crystal  symmetry  case  functional  remark  surface energy σ [J/m²]  expt.
cubic AlN (110)  No. 216  15.5 Å film  BLYP  doubtful: it includes the strain energy of another functional's geometry  2.26  -
ordered Mg0.5Zn0.5O (11-20)  No. 156  4.9 Å film  DFT-PBEsol  -  1.27  -
Cd4 Hg1 S1 Se4 (11-20)  No. 160  8.6 Å film  Stillinger-Weber (force field)  -  0.75  -
Cu  Fm-3m  (001) surface, 10.7 Å film  DFT-PBE  doubtful: it includes the strain energy of another functional's geometry  1.65  Cu (Fm-3m): mean surface energy = 1.78 J/m²
B2 NiMn (110)  -  10.3 Å film  DFT-PBE  -  1.74  -
Ir1 O2 (001)  No. 136  8.0 Å film  DFT (LDA)  -  3.42  -
cubic CsO4Cl (110)  -  5.7 Å film  PBE+D3(BJ)  doubtful: the cells may differ in a second way, such as a distortion that only some of them made, so their differences needn't come from the stated change  0.22  -
Mn1 Sn2 (101)  No. 140  8.2 Å film  DFT (LDA)  doubtful: it includes the strain energy of another functional's geometry  1.09  -